DFT (r2SCAN) gives an O atom (bonded to 1 In, 1 Ga and 1 Zn; 2.52 Å from the defect) at interstitial H (charge -1; as H on metal; nearest metals In at 1.8 Å, Zn at 2.0 Å, Zn at 2.5 Å, Ga at 3.2 Å and Zn at 3.2 Å) in a-InGaZnO4 model prepared by cooling at 270 K/ps (remark: such values missed their lab check; a learned potential made the glass; usually not the lowest form at this charge; includes a lasting rearrangement of the glass) a C_Q(¹⁷O) of 6.19 MHz and an asymmetry ηQ of the quadrupole coupling tensor of 0.14.

DFT (r2SCAN) predicts that an O atom (bonded to 1 In, 1 Ga and 1 Zn at 1.80 to 2.04 Å) in amorphous In-Ga-Zn oxide (In:Ga:Zn = 3:1:2) (defect-free, quenched sample 7) (remark: such values missed their lab check; a learned potential made the glass) has a C_Q(¹⁷O) of 5.50 MHz and an asymmetry ηQ of the quadrupole coupling tensor of 0.25.

LAK on r2SCAN geometries predicts that an O atom (bonded to 1 In and 2 Ga; 3.87 Å from the defect) at interstitial H (charge -1; as H on metal; nearest metals Ga at 1.7 Å, Zn at 1.8 Å, Zn at 2.7 Å, Ga at 3.0 Å and Ga at 3.1 Å) in amorphous phase of In-Ga-Zn-O with 2:2:1 cation stoichiometry (remark: such values missed their lab check; a learned potential made the glass; usually not the lowest form at this charge) has a C_Q(¹⁷O) of 5.46 MHz.

HSE06 on r2SCAN geometries predicts that an O atom (bonded to 2 In and 2 Zn; 3.44 Å from the defect) at interstitial H (charge -1; as H on metal; nearest metals In at 1.8 Å, Zn at 2.3 Å, Zn at 2.6 Å, Zn at 2.7 Å and In at 3.2 Å) in amorphous In-Zn-O with In:Zn = 1:1 (remark: such values missed their lab check; a learned potential made the glass; usually not the lowest form at this charge) has a C_Q(¹⁷O) of 2.99 MHz.